DFT results

* orthorhombic MgHg2Te3 (100) surface (space group Imm2), film thickness 9.2 Å: r²SCAN VBM depth below vacuum 5.47 eV
* tetragonal CuCd2InS4 (100) surface (space group I-42m), film thickness 8.5 Å: r²SCAN VBM depth below vacuum 5.06 eV
* Fr2ScAgCl6 (space group Fm-3m), (110) surface, 11.0 Å film: GGA-PBEsol VBM depth below vacuum 6.53 eV
* trigonal Cs3Bi2Cl9 (0001) surface (space group P321), film thickness 9.4 Å: r²SCAN VBM depth below vacuum 6.56 eV
* rhombohedral CsIF6 (11-20) surface (space group R-3), film thickness 16.2 Å: AM05 VBM depth below vacuum 7.40 eV
* tetragonal BeZnSn2As4 (100) surface (space group I-4), film thickness 14.3 Å: GGA-PBEsol VBM depth below vacuum 4.91 eV
* orthorhombic BaYNO (100) surface (space group Pca2_1), film thickness 3.6 Å: HISS VBM depth below vacuum 3.22 eV
* ZrBrCl, neutral bromine on the chlorine site (Br_Cl) in a sheet, 36-atom simulation cell: HSE VBM depth below vacuum 4.77 eV
* PdN2O6, neutral oxygen vacancy defect (v_O) (site 1 of 3) in a sheet, 36-atom simulation cell: HSE (remark: doubtful) VBM depth below vacuum 8.40 eV
* ScHfTaO6 (space group P42nm), (100) surface, 9.6 Å film: HSEsol VBM depth below vacuum 8.89 eV
* monoclinic Pb2HgS3 (001) surface (space group C2/m), film thickness 12.0 Å: HSE VBM depth below vacuum 4.86 eV
* monoclinic Na4GaI5 (100) surface (space group C2/m), film thickness 19.7 Å: HSE VBM depth below vacuum 5.56 eV
* InAlPAs (space group Cm), (010) surface, 10.2 Å film: GGA-PBEsol VBM depth below vacuum 5.28 eV
* YFeF6 (space group Fm-3m), (001) surface, 8.2 Å film: LDA+U VBM depth below vacuum 8.90 eV
* orthorhombic GaAlBAs3 (100) surface (space group Imm2), film thickness 7.5 Å: GGA-PBEsol VBM depth below vacuum 4.62 eV
* RhBr3 (space group C2/m), sheet, 3 layers: rVV10 VBM depth below vacuum 6.13 eV
* monoclinic BiSO3F (010) surface (space group P2_1/m), film thickness 14.2 Å: HSE VBM depth below vacuum 7.10 eV
* RbMgSb (space group P4/nmm), (100) surface, 21.8 Å film: DFT-LDA VBM depth below vacuum 3.66 eV
* Hf2S3Se (space group Pm), sheet, 1 layer: r2SCAN+rVV10 VBM depth below vacuum 6.33 eV
* orthorhombic AgHgSI (010) surface (space group P2_12_12_1), film thickness 11.3 Å: GGA-PBEsol VBM depth below vacuum 5.79 eV
* orthorhombic InGa2As2Sb (100) surface (space group Imm2), film thickness 6.3 Å: HSE VBM depth below vacuum 5.16 eV
* Ca2PbBr6, neutral lead on the calcium site (Pb_Ca) in a sheet, 27-atom simulation cell: GGA-PBEsol VBM depth below vacuum 6.93 eV
* orthorhombic RbBeCl3 (010) surface (space group Cmc2_1), film thickness 6.9 Å: DFT-LDA VBM depth below vacuum 6.68 eV
* hexagonal HfTe (11-20) surface (space group P-6m2), film thickness 7.4 Å: r²SCAN VBM depth below vacuum 3.67 eV